Crystal & Space group & Case & Method & Result \\
\hline
CsRbGa2S4 & C2 & - & PBE & m$_{e}$* 0.33 m₀ \\
AlFeCo$_{2}$ & P4/mmm, tetragonal & Fe-site Mo, 25% Mo & r2SCAN & N(E) within ~0.4 eV of E$_{F}$ 0.367 states/eV per atom; spin polarisation near the Fermi level 57.24 %; cell spin magnetic moment 17.89 Bohr magnetons; largest local magnetic moment (spin contribution) 3.018 Bohr magnetons \\
TiVN$_{2}$ (110) surface & P4/mmm, tetragonal & 8.3 Å film & PBEsol & surface energy per unit area 1.30 J/m² \\
Co$_{3}$Ni$_{2}$Si$_{10}$ & C2/m, monoclinic & - & PET-OMat-S (machine-learned potential) & formation energy from the elements -0.44 eV per atom \\